DFT results

We ran hybrid DFT (HSE06) on Ni5AuCu2In4 in P3m1 and found that its average DOS within approximately ±0.4 eV of the Fermi level is 0.353 states/eV per atom.
We ran MACE-MPA-0 (machine-learned potential) on the (10$\bar{1}$0) face of CoZnZr in P$\bar{6}$2m (5.9 Å film) and found that its specific surface energy is 1.96 J/m^2.
We ran DFT (r2SCAN) on Cu$_2$La in I4$_1$/amd and found that its lattice parameter a is 4.035 Å, its unit-cell parameter c is 15.38 Å, its theoretical density is 7.056 g/cm3, its average nearest-neighbor distance ⟨d$_{NN}$⟩ is 2.653 Å and its shortest interatomic distance is 2.422 Å.
When the (0001) surface of Fe2Co2Ge in R-3m (8.2 Å film) is calculated with DFT (LDA), the E$_{vac}$ − E$_F$ is 4.40 eV.